Calculated properties

crystal & space group & case & theory & remark & result \\
\hline
ligand redistribution TaF5(g) + SiH(CH3)3(g) → TaHF4(g) + SiF(CH3)3(g) & - & - & ωB97M-V//ωB97X-D3(BJ) & not checked against measurements & enthalpy of reaction at 298 K 14.2 kJ mol⁻¹; reaction Gibbs free energy (T = 100 °C, p = 1 bar) 9.9 kJ mol⁻¹; reaction Gibbs free energy (T = 200 °C, p = 1 bar) 8.7 kJ mol⁻¹; reaction Gibbs free energy (T = 300 °C, p = 1 bar) 7.4 kJ mol⁻¹; reaction Gibbs free energy (T = 400 °C, p = 1 bar) 6.1 kJ mol⁻¹ \\
β-Ga2O3 & C2/m & magnesium dopant on a gallium site (MgGa), direction-averaged, octahedral Ga position, defect charge -1, N_defect = 1 x 10^20 cm^-3, carrier scattering of phonons omitted & HSE06 (partly with r2SCAN force constants) + T-matrix and Boltzmann transport & the same calculation in r2SCAN missed its lab check on dopants that give free carriers; the defect's scattering is probably a little low & k_L (T = 300 K, boundary scattering length 20 nm) 5.40 W m-1 K-1; k_L (T = 300 K, boundary scattering length 100 nm) 8.64 W m-1 K-1; k_L (T = 300 K, boundary scattering length 1000 nm) 13.0 W m-1 K-1 \\
the gas-phase oxidative addition IrCp(CO) + CH4 → IrH(CH3)Cp(CO) & - & - & PBE0-D3(BJ) on a saddle from the learned potential OrbMol-v2 & not checked against measurements; DFT didn't confirm this saddle; strong spin-orbit coupling is left out & E_el(TS) − E_el(separated reactants) for singlet step 2 of 2 -66.3 kJ mol⁻¹ \\
cymene adsorbed on Ru(10-11) & - & cymene: p-cymene & rev-vdW-DF2 & this method missed its lab check & adsorption energy E_ads (negative = bound) -2.98 eV; reaction energy of formation from gaseous CH4 and gaseous H2 5.63 eV \\
bilayer of WSSe (S-W-Se from the bottom) on MoSSe (Se-Mo-S from the bottom) in AbA CaC stacking & - & bottom-up stacking notation, uppercase anions, strained into a commensurate 1×1 cell & HSE06 on r2SCAN+rVV10 geometries & not checked against measurements & calculated band gap 1.40 eV \\
substitutional Sb at the Co site 3.0 Å below the Co/Si-terminated CoSi(100) surface & - & - & rev-vdW-DF2 & run without spin, though it may be magnetic; metastable, as a structure with a displaced host atom lies over 1 eV lower & perpendicular height of antimony measured from the outermost atoms of the clean surface -2.72 Å; Sb displacement from the ideal lattice site 0.36 Å; d_min(Sb–Co) 2.49 Å; d_min(Sb–Si) 2.62 Å; partial charge on Sb from Bader analysis 0.29 e; maximum host-atom displacement 0.73 Å \\
Heusler Cu2TiAl & - & r2SCAN lattice parameters and atomic positions & DFT-HSE06 & - & resistivity–mean free path product, constant-λ approximation 11.5 ×10⁻¹⁶ Ω m² \\
a-MoO3 with 4.1 OH/nm² (Mo native oxide model) & - & reaction C2H5O* → C2H4 + OH* at a full inhibitor layer of ethanol (bound by EtOH + OH* → C2H5O* + H2O; 3.4 per nm²), cell footprint 1.46 nm² & r2SCAN+rVV10 & this method missed its lab check on layers' densities and losses; from a constrained structure, not a true saddle; one patch of a glass that a learned potential made & activation energy E_a 1.48 eV \\
aqueous-phase hydrolysis of the Al-O linkage by water in the AlF2(H2O)-OAl(OH)2(H2O) cluster representing Al2O3 & - & hydrolysis in pure water, 3 additional explicit water molecules & ωB97M-V/SMD//B3LYP-D4 & this method missed its lab check; includes the metal's uptake of water; the metal may hold too few waters; forms with a further bridge, which can be much lower, were left out & Gibbs energy change ΔG for forming the prereaction complex from the separated reactants at 25 °C -40.5 kJ mol⁻¹; Gibbs energy of activation Δ‡G from separated reactants (aluminum–oxygen bond cleavage, T = 25 °C) 9.4 kJ mol⁻¹; Gibbs free energy of the product complex relative to the separated reactants at 25 °C -11.3 kJ mol⁻¹ \\
Ti_Co at the Σ11 (113)[1-10] symmetric tilt grain boundary in CaF2-type CoSi2 & - & one impurity atom per 0.94 nm² & DFT-r2SCAN & not checked against measurements; the host has moments that may be an artifact; the fracture surfaces are metastable & Δ(2γ_int) per solute atom in the Rice-Wang model, solute at its most stable site on either fracture surface (negative = embrittling) -0.83 eV; areal change in separation energy caused by the solute, for the most favorable site on either fracture surface -0.14 J m-2; solute segregation energy to the free surface of CoSi2, substitutional bulk reference, most favourable site on either fracture surface (negative favours segregation) -2.16 eV \\
Al & Fm-3m & free-standing 2.11 nm diameter [100] nanowire, 88 atoms per repeat & PBEsol on rescaled r2SCAN geometries & this method missed its lab check on elements' work functions & workfunction ϕ 4.25 eV \\
the gas-phase dissociative electron attachment e⁻ + InMe2(CH2tBu) → InMe(CH2tBu)⁻ + CH3 & - & - & ωB97M-V//ωB97X-D3(BJ) & not checked against measurements & thermochemical onset at 0 K 1.42 eV \\
(-111)-oriented monoclinic ZrO2 after surface hydroxylation (4.5 × 10¹⁴ OH/cm² in bridging sites) & - & surface O atom (bonded to 3 Zr, and to Zr of the adsorbate; 1.0 Å below the adsorbate-free surface's top heavy atom) beside the adsorbed product of the step O-Zr(NMe2)3* + H2O → O-Zr(NMe2)2(OH)* + HNMe2 (earlier: Zr(NMe2)4 binds at O-H and loses NMe2 as HNMe2), coverage = 0.75/nm2 & HSE06 ΔSCF on r2SCAN+rVV10 geometries & its lab check passed, but had no case like this; the product may have lower forms & O 1s binding energy (referenced to the vacuum level of the adsorbate-free surface, calibrated to one measured line) 534.62 eV; O 1s CLS relative to the substrate component -0.01 eV \\
non-crystalline In–Ga–Zn oxide with [In]:[Ga]:[Zn] = 3:1:2 & - & O atom (bonded to 2 In and 2 Zn; 2.83 Å from the defect) at interstitial H (charge +1; as a hydroxyl; nearest metals Zn at 2.3 Å, Zn at 2.5 Å, Zn at 2.5 Å, In at 2.6 Å and In at 2.7 Å) & DFT-r2SCAN & such values missed their lab check; a learned potential made the glass & oxygen-17 quadrupolar coupling C_Q 3.23 MHz; asymmetry parameter of the nuclear quadrupole interaction 0.34 \\
SiCl2(CH3)2 on the (110) surface of tungsten & - & - & optB88-vdW//rev-vdW-DF2 & the same calculation in rev-vdW-DF2 missed its lab check & adsorption energy E_ads (negative = bound) -0.74 eV; energy of formation from CH4(g), SiH4(g), HCl(g) and H2(g) -2.24 eV \\
dissociative ionization of gaseous MoF2(NH2) to MoF2⁺ + NH2 + 2e⁻ by electron impact & - & - & PBE0-D3(BJ)//ωB97X-D3(BJ) & not checked against measurements & thermochemical onset at 0 K 12.49 eV \\